DFT results

crystal; case; theory; remark; Hf 4f7/2 core-level binding energy (CLBE, from the surface's pre-adsorption vacuum level, aligned to one measured peak) [eV]
fluorinated monoclinic HfO₂(1̄11) with a surface F density of 18.3 × 10¹⁴ cm⁻²; "surface Hf atom (bonded to 3 O and 4 F, and to N of the adsorbate; 2.2 Å below the adsorbate-free surface's top heavy atom) beside intact adsorbed N2H4, coverage 0.76 per nm²"; r²SCAN ΔSCF on r²SCAN+rVV10 geometries; "its lab check passed, but had no case like this; the surface is metastable, as it has a lower form; its calibration, in a metal, may not carry over; a bond of the surface opens; less sure for a transition metal in a compound"; 24.68